Calculated properties

## orthorhombic ScNiAl2 (Cmcm), (001)-oriented surface, terminated by Al over ScNi
r2SCAN results
surface energy γ: 2.1 J/m²